Calculated properties

DFT-r2SCAN predicts that Ag3SbO4 (P-43n) (remark: without LO-TO splitting) has a maximum zone-center phonon frequency (no LO-TO splitting) of 676 1/cm. GFN1-xTB (tight binding) predicts that V3C2N (Immm) (+1.5% biaxial strain in the (001) plane, other dimensions held) (remark: without LO-TO splitting) has a maximum zone-center phonon frequency (no LO-TO splitting) of 494 1/cm.